Computed values

Q: What does HSE06 + SOC give for holes in La2W3O12 (space group C2/c) (remark: The holes are so heavy that they may hop rather than move in bands, which the calculation assumes)?
A: The thermopower at 300 K for a doping level of 1e+18 cm⁻³ is 720 uV/K, the thermopower at 300 K for a doping level of 1e+19 cm⁻³ is 522 uV/K, the thermopower at 300 K for a doping level of 1e+20 cm⁻³ is 324 uV/K and the thermopower at 300 K for a doping level of 1e+21 cm⁻³ is 133 uV/K.

Q: What does r2SCAN + SOC give for n-type conduction in triclinic GaInZnTeSe3 (space group P1)?
A: The thermopower at 300 K for a doping level of 1e+18 cm⁻³ is -266 uV/K, the thermopower at 300 K for a doping level of 1e+19 cm⁻³ is -103 uV/K and the thermopower at 300 K for a doping level of 1e+20 cm⁻³ is -45 uV/K.

Task: estimate the r2SCAN + SOC result for electrons in PrCuO2 (space group R-3m).
Answer: thermopower at 300 K for a doping level of 1e+18 cm⁻³ -547 uV/K, thermopower at 300 K for a doping level of 1e+19 cm⁻³ -350 uV/K, thermopower at 300 K for a doping level of 1e+20 cm⁻³ -166 uV/K and thermopower at 300 K for a doping level of 1e+21 cm⁻³ -47 uV/K

Q: What does HSE06 + SOC give for n-type conduction in rhombohedral ScLaBa3S6 (space group R-3c)?
A: The thermopower at 300 K for a doping level of 1e+18 cm⁻³ is -669 uV/K, the thermopower at 300 K for a doping level of 1e+19 cm⁻³ is -471 uV/K, the thermopower at 300 K for a doping level of 1e+20 cm⁻³ is -272 uV/K and the thermopower at 300 K for a doping level of 1e+21 cm⁻³ is -74 uV/K.